{"formula": "CsRbIn2O2", "sg": "Cm", "xc": "MACE-MPA-0 (machine-learned potential)", "formation energy per atom [eV/atom]": -1.12}
{"formula": "Cu2AlBSe4", "sg": "I-4", "xc": "r2SCAN+D4", "formation energy per atom [eV/atom]": -0.45}
{"formula": "TaPtTl", "sg": "F-43m", "xc": "DFT-PBEsol", "formation energy per atom [eV/atom]": -0.06}
{"formula": "NaLi3S2", "sg": "P-4m2", "xc": "MACE-MPA-0 (machine-learned potential)", "formation energy per atom [eV/atom]": -1.24}
{"formula": "Tl2PbI4", "sg": "C2/m", "xc": "AM05", "formation energy per atom [eV/atom]": -0.82}
{"formula": "Rb4H3I", "sg": "Pm-3m", "xc": "DFT-PBEsol", "formation energy per atom [eV/atom]": -0.43}
{"formula": "Ba2LaRuO6", "sg": "R-3", "xc": "DFT (r2SCAN)", "remark": "not the ground state", "formation energy per atom [eV/atom]": -2.65}
{"formula": "ZrAu2", "sg": "I4/mmm", "xc": "WC", "formation energy per atom [eV/atom]": -0.62}
{"formula": "Ag2CdGeS4", "sg": "I-4", "xc": "PET-OMat-S (machine-learned potential)", "formation energy per atom [eV/atom]": -0.36}
{"formula": "AuScO2", "sg": "R-3m", "xc": "DFT-PBEsol", "formation energy per atom [eV/atom]": -2.26}
{"formula": "Hf2TiMnAl3", "sg": "P6mm", "xc": "DFT (LDA)", "remark": "doubtful", "formation energy per atom [eV/atom]": -0.28}
{"formula": "ZrPt2SSe5", "sg": "Cm", "xc": "hybrid DFT (HSE06)", "remark": "doubtful: it includes the strain energy of another functional's geometry", "formation energy per atom [eV/atom]": -0.79}